| Compound | Symmetry | Method | Remark | Result |
|---|---|---|---|---|
| monoclinic LiPaN<sub>2</sub> | P2/m, monoclinic | DFT-r2SCAN | - | exothermicity of the reaction with Mg(s) 0.00 eV per Mg atom; weight gain in the first step of magnesium uptake 1367.1 % |
| cubic Ti<sub>4</sub>Tc<sub>2</sub>O | Fd-3m, cubic | DFT-r2SCAN | the crystal is unstable | exothermicity of the reaction with Mg(s) 1.86 eV per Mg atom |
| trigonal MgHf<sub>2</sub>N<sub>2</sub> | P-3m1, trigonal | vdW-DF-cx | the crystal is unstable | exothermicity of the reaction with Mg(s) 0.18 eV per Mg atom |
| cubic MgHf<sub>3</sub>N | Pm-3m, cubic | DFT-r2SCAN | - | exothermicity of the reaction with Mg(s) 0.00 eV per Mg atom; weight gain in the first step of magnesium uptake 0.0 % |